compound, system, method, remark, distance from Ni to its nearest neighbor [Å]
interstitial Ni in amorphous SiO₂, "q = -1, average of the lowest-energy sites of the cells", r²SCAN, this method missed its lab check; a learned potential made the glass, 1.85